Task: estimate the r2SCAN with HSE06 band edges result for the Vac_Ba defect in BaZn2As2O8 (space group P2_1/c, monoclinic) (in the growth that favours it most).
Answer: formation energy with Fermi level at valence band top (charge +1) 4.03 eV, formation energy with Fermi level at valence band top (charge -1) 5.52 eV and formation energy with Fermi level at valence band top (charge -2) 7.65 eV

Q: What does r2SCAN with HSE06 band edges give for the Al_Mg defect in InMg2CuS4 (space group I-42m, tetragonal) (in the growth that favours it most) (remark: further charges may be stable)?
A: The formation energy with Fermi level at valence band top (charge +1) is -1.20 eV and the formation energy with Fermi level at valence band top (charge -1) is 4.04 eV.

Q: What does r2SCAN with HSE06 band edges give for Se on S's site in Li4P2S6 (space group P-3m1) (site 6i at 0.23 0.77 0.24, in the growth that favours it most) (remark: further charges may be stable)?
A: The formation energy with Fermi level at valence band top (charge +1) is -0.21 eV and the formation energy with Fermi level at valence band top (charge 0) is 0.09 eV.

Task: estimate the r2SCAN with HSE06 band edges result for the N_Se defect in skutterudite Rh2Ge3Se3 (site 18f at 0.05 0.6 0.6, in the growth that favours it most).
Answer: formation energy with Fermi level at valence band top (charge 0) 3.43 eV and formation energy with Fermi level at valence band top (charge -1) 3.43 eV

Task: estimate the r2SCAN with HSE06 band edges result for the Nb_Si defect in defect zinc-blende Si3P4 (in the growth that favours it most).
Answer: formation energy with Fermi level at valence band top (charge +2) 2.71 eV, formation energy with Fermi level at valence band top (charge +1) 2.30 eV, formation energy with Fermi level at valence band top (charge 0) 2.49 eV and formation energy with Fermi level at valence band top (charge -1) 3.53 eV

Q: What does r2SCAN with HSE06 band edges give for the Si_S defect in Ag10Si3S11 (space group P-1, triclinic) (site 2i at 0.28 0.16 0.61, in the growth that favours it most)?
A: The formation energy with Fermi level at valence band top (charge -2) is 6.11 eV.

Task: estimate the r2SCAN with HSE06 band edges result for the Vac_N defect in Sr3P6O6N8 (space group P-3, trigonal) (site 6g at 0.03 0.33 0.39, in equilibrium with the phases into which the crystal would decompose) (remark: further charges may be stable).
Answer: formation energy with Fermi level at valence band top (charge +1) -0.79 eV, formation energy with Fermi level at valence band top (charge 0) 2.50 eV, formation energy with Fermi level at valence band top (charge -1) 5.50 eV, formation energy with Fermi level at valence band top (charge -2) 9.91 eV and formation energy with Fermi level at valence band top (charge -3) 14.92 eV

Task: estimate the r2SCAN with HSE06 band edges result for O on S's site in 6H-ZnS (space group P63mc) (site 2a at 0 0 0.13, in the growth that favours it most).
Answer: formation energy with Fermi level at valence band top (charge +2) 1.59 eV, formation energy with Fermi level at valence band top (charge 0) 0.62 eV, formation energy with Fermi level at valence band top (charge -1) 4.22 eV and formation energy with Fermi level at valence band top (charge -2) 8.11 eV

Task: estimate the r2SCAN with HSE06 band edges result for the Ce_Lu defect in C-type lutetium sesquioxide (site 8a at 0 0 0, in the growth that favours it most).
Answer: formation energy with Fermi level at valence band top (charge +1) -3.02 eV, formation energy with Fermi level at valence band top (charge 0) 0.29 eV and formation energy with Fermi level at valence band top (charge -1) 5.60 eV

Task: estimate the r2SCAN with HSE06 band edges result for Eu on Ag's site in AgPO3 (space group P21/c) (in the growth that favours it most) (remark: further charges may be stable).
Answer: formation energy with Fermi level at valence band top (charge +2) -0.48 eV, formation energy with Fermi level at valence band top (charge +1) 0.76 eV and formation energy with Fermi level at valence band top (charge 0) 4.41 eV

Task: estimate the r2SCAN+rVV10 with HSE06 band edges result for the Vac_Se defect in SnCsSe3 (space group P-1, triclinic) (site 2i at 0.19 0.62 0.61, in the growth that favours it most) (remark: further charges may be stable; From another starting structure this defect rearranged the whole cell, so a lower form exists, its energies are upper limits, and its levels may be wrong).
Answer: formation energy with Fermi level at valence band top (charge +2) -0.52 eV, formation energy with Fermi level at valence band top (charge 0) 0.85 eV, formation energy with Fermi level at valence band top (charge -1) 2.44 eV and formation energy with Fermi level at valence band top (charge -2) 4.11 eV

Q: What does r2SCAN+rVV10 with HSE06 band edges give for the Vac_Br defect in ThBaBr6 (space group Pmma, orthorhombic) (site 2f at 0.25 0.5 0.04, in the growth that favours it most) (remark: further charges may be stable)?
A: The formation energy with Fermi level at valence band top (charge +1) is -2.68 eV and the formation energy with Fermi level at valence band top (charge 0) is 0.54 eV.

Q: What does r2SCAN with HSE06 band edges give for the Ge_i defect in GeSiS4 (space group I-4, tetragonal) (in the growth that favours it most) (remark: further charges may be stable)?
A: The formation energy with Fermi level at valence band top (charge -2) is 7.82 eV.

Q: What does r2SCAN+rVV10 with HSE06 band edges give for H vacancy in C9H10N4S2 (space group P-1) (site 2i at 0.13 0.06 0.0, in equilibrium with the phases into which the crystal would decompose) (remark: further charges may be stable)?
A: The formation energy with Fermi level at valence band top (charge 0) is 1.13 eV and the formation energy with Fermi level at valence band top (charge -1) is 4.09 eV.

Task: estimate the r2SCAN with HSE06 band edges result for the Vac_O defect in potassium triniobate (space group Cmcm, orthorhombic) (site 8f at 0 0.3 0.59, in the growth that favours it most) (remark: further charges may be stable).
Answer: formation energy with Fermi level at valence band top (charge +2) -4.70 eV and formation energy with Fermi level at valence band top (charge 0) 2.68 eV

Q: What does r2SCAN with HSE06 band edges give for the Cu_i defect in Cu3SbSe3 (space group Pnma, orthorhombic) (in the growth that favours it most)?
A: The formation energy with Fermi level at valence band top (charge +1) is 0.04 eV and the formation energy with Fermi level at valence band top (charge -1) is 1.94 eV.

Q: What does r2SCAN with HSE06 band edges give for the Cu_In defect in ZrInCuSe3 (space group Cmcm, orthorhombic) (in the growth that favours it most)?
A: The formation energy with Fermi level at valence band top (charge 0) is 0.26 eV.

Q: What does r2SCAN+rVV10 with HSE06 band edges give for the La_Ba defect in Bi2ZnBa2 (space group Ibam, orthorhombic) (in the growth that favours it most)?
A: The formation energy with Fermi level at valence band top (charge +1) is 0.28 eV and the formation energy with Fermi level at valence band top (charge 0) is 0.81 eV.

Q: What does r2SCAN+rVV10 with HSE06 band edges give for the Li_i defect in rock-salt barium monotelluride (space group Fm-3m, cubic) (in the growth that favours it most)?
A: The formation energy with Fermi level at valence band top (charge +1) is -1.73 eV and the formation energy with Fermi level at valence band top (charge 0) is 0.54 eV.

Task: estimate the r2SCAN with HSE06 band edges result for the Vac_O defect in BaSiP2O8 (space group C2/m, monoclinic) (site 4i at 0.32 0 0.88, in the growth that favours it most) (remark: further charges may be stable).
Answer: formation energy with Fermi level at valence band top (charge +2) -3.63 eV, formation energy with Fermi level at valence band top (charge +1) -0.68 eV, formation energy with Fermi level at valence band top (charge -1) 8.44 eV, formation energy with Fermi level at valence band top (charge -2) 15.22 eV, formation energy with Fermi level at valence band top (charge -3) 22.97 eV and formation energy with Fermi level at valence band top (charge -4) 30.81 eV

Task: estimate the r2SCAN with HSE06 band edges result for the Si_S defect in Cu2SiS3 (space group Cmc2_1, orthorhombic) (site 4a at 0 0.34 0.84, in the growth that favours it most) (remark: further charges may be stable).
Answer: formation energy with Fermi level at valence band top (charge 0) 1.73 eV, formation energy with Fermi level at valence band top (charge -1) 2.79 eV and formation energy with Fermi level at valence band top (charge -2) 4.69 eV

Task: estimate the r2SCAN+rVV10 with HSE06 band edges result for the Vac_H defect in C17H17ClN2O3 (space group P-1, triclinic) (site 2i at 0.14 0.57 0.31, in equilibrium with the phases into which the crystal would decompose) (remark: further charges may be stable).
Answer: formation energy with Fermi level at valence band top (charge +1) 0.91 eV and formation energy with Fermi level at valence band top (charge 0) 1.29 eV

Q: What does r2SCAN with HSE06 band edges give for Au vacancy in ZrAuIn (space group F-43m) (in the growth that favours it most)?
A: The formation energy with Fermi level at valence band top (charge 0) is 2.58 eV and the formation energy with Fermi level at valence band top (charge -1) is 2.63 eV.

Q: What does r2SCAN+rVV10 with HSE06 band edges give for the Vac_Pt defect in PtP2S6 (space group C2, monoclinic) (in the growth that favours it most) (remark: further charges may be stable)?
A: The formation energy with Fermi level at valence band top (charge +2) is 2.65 eV, the formation energy with Fermi level at valence band top (charge 0) is 2.50 eV, the formation energy with Fermi level at valence band top (charge -1) is 4.19 eV, the formation energy with Fermi level at valence band top (charge -2) is 5.45 eV, the formation energy with Fermi level at valence band top (charge -3) is 7.17 eV and the formation energy with Fermi level at valence band top (charge -4) is 9.09 eV.